First-principles data

1. missing W atom near the interface between an amorphous HfO2 overlayer and monolayer WSe2, z = 3.2 Å into the ML WSe2 from interface 1, site with 6 Se nearest neighbours: HSE06+D3(BJ) (remark: one site in one model; the carrier is trapped on other atoms nearby) integrated spin density in charge state -2 2 μB, R_min(Se-Se) across the vacancy (charge -2) 3.17 Å, largest Hirshfeld atomic magnetic moment, on W, in charge state -2 0.37 μB
2. short-circuited Mo(110)/Hf0.5Zr0.5O2(001)/Mo(110) capacitor with a polar Pca2_1 film, 8 cation planes thick, ordered alloy, bcc Mo strained to fit the film, abrupt single-domain model, polarization counted from cubic fluorite, with Mo in place of all the outermost cations and 1 O added for each outermost cation at its top interface, polarized away from the top interface, at the interface that the polarization points toward: r2SCAN+rVV10 (remark: not checked against measurements; the film became distorted at an interface; the film reconstructed here) number of contacts per unit area between film Zr and electrode Mo atoms 13.9 per nm², closest Zr(film)···Mo(electrode) contact 2.82 Å, avg. contact length, film Zr to electrode Mo 3.21 Å
3. AlN(10-10) terminated by Al–NH2 and N–H groups (one per surface Al and N, respectively), reaction N-AlMe2* + NH2 → N-AlMe(CH2)* + NH3 (hydrogen abstraction by a radical; following N-H* + AlMe3 → N-AlMe2* + CH4; the grafted Al is bonded to one N and one NH2 of the surface), calculated in a cell of 0.93 square nanometers: transition-state theory on rev-vdW-DF2//r2SCAN+rVV10 (remark: not checked against measurements) common logarithm of the rate coefficient in s⁻¹ for reaction from the adsorbed state at T = 100 °C 11.2, common logarithm of the rate coefficient in s⁻¹ for reaction from the adsorbed state at T = 200 °C 11.5, common logarithm of the rate coefficient in s⁻¹ for reaction from the adsorbed state at T = 300 °C 11.7, common logarithm of the rate coefficient in s⁻¹ for reaction from the adsorbed state at T = 400 °C 11.9
4. GaN(10-10), with one NH2 on each top Ga and one H on each top N, reaction N-H* + Ti(NMe2)4 → N-Ti(NMe2)3* + HNMe2 (first ligand exchange), 0.99 nm² cell: r2SCAN+rVV10 ZPVE correction to ΔE‡ referenced to the adsorbed reactants -0.11 eV, ΔE_ZPE of the TS, referenced to infinitely separated reactants -0.09 eV, ΔZPE_ads (pre-reaction state) 0.02 eV, ZPE correction to the reaction energy from separated reactants to separated products 0.00 eV
5. hydroxylated α-Al2O3(0001) surface with 15.3 bridging OH groups per nm², band of the C-C stretch of CH2 bonded to C and Ru (mixed with the C-C stretch of CH3 bonded to C; the lower in wavenumber of 2 such; one mode per cell) at the reacting site after the step Ru(dmbd)(CO)3 → Ru(dmbd)(CO)2* + CO (dmbd = 2,3-dimethylbutadiene), cell covering 1.4 square nanometres: r2SCAN+rVV10 (remark: such values missed their lab check in r2SCAN+rVV10; the product may have lower forms) harmonic frequency ω 1279 1/cm
6. baddeleyite (zirconium oxide), substitutional Si impurity at the Zr site paired with a substitutional Hf impurity at the Zr site (Si_Zr–Hf_Zr), charge -1, spin 1/2, about C1 symmetry, nucleus: O with 1 Si at 1.66 Å, 1 Hf at 2.12 Å and 1 Zr at 2.22 Å, 1.66 Å from the atom with the most spin: r2SCAN on HSE06 geometries (remark: in a test radical the isotropic part was over 25% off the all-electron value) ¹⁷O Fermi contact term -63.9 MHz, anisotropic part b of the ¹⁷O hyperfine interaction (A∥ = a_iso + 2b) -8.59 MHz
7. amorphous Al2O3 on an amorphous In3GaZn2O8 substrate, O vacancy with added S (charge 0; 0.4 Å into the amorphous Al2O3 from the interface; nearest its centre are S at 0.0 Å, Al at 2.3 Å and Al at 2.4 Å) in a stack: PBEsol on HSE06 geometries (remark: atoms' shifts narrowly missed their lab check; one small model of the interface; includes a wider rearrangement of the stack) change in O 1s binding energy on introducing the defect (initial-state model, single-atom value, 3rd highest among 4 kinds of site 2.9 Å from the defect centre) -0.21 eV, initial-state O 1s BE shift due to the defect for the atom with the 2nd highest of 4 distinct values 2.9 Å from its center -0.06 eV, defect-induced chemical shift of the oxygen 1s binding energy (initial state, one atom, highest value among 4 environments at 2.9 Å from the defect centre) 0.61 eV, defect-induced O 1s XPS binding energy shift in the initial-state approximation for the one atom of the lower-valued of 2 types located 3.0 Å from the center of the defect -0.11 eV, mean defect-induced chemical shift of the oxygen 1s binding energy (initial state, 2 atoms, higher-valued of 2 environments at 3.0 Å from the defect centre) 0.17 eV, average initial-state O 1s BE shift due to the defect for 2 atoms 3.1 Å from its center -0.25 eV
8. Al2SbAs (space group P-4m2), interstitial Mn, an ordered alloy: hybrid DFT (HSE06) (remark: a lower state may be missing; this method missed its lab check on levels) ZPL energy for hole capture by the +1 charge state 0.85 eV, relaxation energy for hole capture in charge state +1 0.19 eV, average vibrational quantum for hole capture by a center of charge +1 35 meV, lower bound to the Huang-Rhys S factor for hole capture at a centre in charge state +1 5.5, classical hole capture barrier from the configuration coordinate diagram (initial charge +1) 0.57 eV, luminescence band maximum for radiative capture of a hole by the defect with charge +1 0.66 eV